DFT results

1. low-density amorphous InGaZnO4 (5.53 g/cm³), O atom (bonded to 1 In, 1 Ga and 2 Zn at 1.86 to 2.34 Å), no defects, quench #7: r2SCAN with semicore states (remark: such values missed their lab check; a learned potential made the glass) C_Q (e²qQ/h) of ¹⁷O 1.15 MHz